crystal & space group & case & theory & result & expt. \\
\hline
Sr3BN3 & P4/mmm & - & DFT (r2SCAN) & D$_{calc}$ 4.27 g cm⁻³; energy relative to competing phases -38 meV/atom; crystal binding energy relative to isolated atoms 4.82 eV/atom & - \\
YPd5Ag2Hg2 & Cmmm & - & DFT (r2SCAN) & D$_{calc}$ 11.75 g cm⁻³; crystal binding energy relative to isolated atoms 3.53 eV/atom; D(E$_F$) 0.299 per eV per atom & - \\
KSc(CO$_3$)$_2$ & I$\bar{4}$2d, #122 & - & DFT (r2SCAN) & D$_{calc}$ 2.46 g cm⁻³; energy relative to competing phases 72 meV/atom; crystal binding energy relative to isolated atoms 5.91 eV/atom & - \\
Gd$_{12}$YCu$_3$O$_{24}$ & P$\bar{1}$, #2 & - & hybrid DFT (HSE06) & D$_{calc}$ 7.67 g cm⁻³; energy relative to competing phases 81 meV/atom & - \\
Zr$_2$O$_3$ & P$\bar{4}$m2, #115 & - & DFT (r2SCAN) & D$_{calc}$ 6.79 g cm⁻³; energy relative to competing phases 24 meV/atom; crystal binding energy relative to isolated atoms 7.35 eV/atom; D(E$_F$) 0.13 per eV per atom & - \\
LiAl5As4S2 & Pmc21 & - & r²SCAN+rVV10 & D$_{calc}$ 3.21 g cm⁻³; energy relative to competing phases 23 meV/atom; crystal binding energy relative to isolated atoms 4.10 eV/atom & - \\
ZrPtB & P$\bar{3}$m1, #164 & no spin & DFT (r2SCAN) & D$_{calc}$ 11.70 g cm⁻³; crystal binding energy relative to isolated atoms 6.64 eV/atom; D(E$_F$) 0.315 per eV per atom & - \\
AuTaN$_2$ & P$\bar{1}$, #2 & - & DFT (r2SCAN) & D$_{calc}$ 12.67 g cm⁻³; energy relative to competing phases 236 meV/atom; crystal binding energy relative to isolated atoms 5.82 eV/atom & - \\
Ta$_5$SeS$_2$ & Pm, #6 & - & r²SCAN+D4 & D$_{calc}$ 11.33 g cm⁻³; energy relative to competing phases 72 meV/atom; D(E$_F$) 0.52 per eV per atom & - \\
Ta2AlC & R-3m & - & DFT (r2SCAN) & D$_{calc}$ 11.49 g cm⁻³; energy relative to competing phases 28 meV/atom; crystal binding energy relative to isolated atoms 7.35 eV/atom; D(E$_F$) 0.27 per eV per atom & Ta2AlC (P63/mmc): density 11.82 g/cm³ (theoretical density from lattice parameters) \\
Cs$_7$Zn$_{12}$InSe$_{16}$ & P1, #1 & - & r²SCAN+rVV10 & D$_{calc}$ 5.14 g cm⁻³; energy relative to competing phases 22 meV/atom; crystal binding energy relative to isolated atoms 3.02 eV/atom & - \\
Mg$_3$CdO$_4$ & I4/mmm, #139 & - & DFT (r2SCAN) & D$_{calc}$ 4.95 g cm⁻³; energy relative to competing phases 101 meV/atom; crystal binding energy relative to isolated atoms 4.64 eV/atom & - \\